Computed values

At the HSE06 level, orthorhombic RuTiPb₂O₆ (Pmm2) (-1.6% (001) biaxial strain) shows a theoretical band gap of 0.00 eV.
At the PBE level, TaNb2VO10 (Pm) (-2.4% uniaxial strain along [010]) shows an energy relative to the unstrained cell of 5.361 meV/atom and a uniaxial stress, positive in tension of -4.996 GPa.
At the WC level, T2-V₅B₂Si shows a density of states within about 0.4 eV of the Fermi level of 0.487 states/eV per atom.
According to vdW-DF-cx, Hf4S2Se3Te3 (P3m1) (remark: doubtful) has a density of states within about 0.4 eV of the Fermi level of 0.187 states/eV per atom.
According to r2SCAN, cubic Pb₂MgTeO₆ (+1.5% equibiaxial strain in (001), other strain components zero) has a theoretical band gap of 3.18 eV.
According to PBEsol, rhombohedral ZnGeN₂ (zinc germanium dinitride) (R3m) (under an applied pressure of 3 GPa) has a lattice constant a of 3.168 Å, a lattice constant c of 15.67 Å, a density of 6.072 g/cm³, a mean distance to the nearest neighbour of 1.872 Å, a shortest distance from Zn to its first shell of neighbours of 1.945 Å and a longest distance from Zn to its first shell of neighbours of 2.059 Å.
According to rVV10, CrPtS4 (P2/m) (+2% biaxial strain in the (100) plane) has a density of states within about 0.2 eV of the Fermi level of 0.435 states/eV per atom, a spin polarisation near the Fermi level of 35.72 %, a largest spin moment on one atom of 2.422 μB, an energy relative to the unstrained cell of 6.882 meV/atom and a mean in-plane stress, positive in tension of 3.011 GPa.
According to PET-OMat-S (machine-learned potential), tetragonal VBaSb₂ (I4/mmm) has a volume of 29.7 Å³/atom.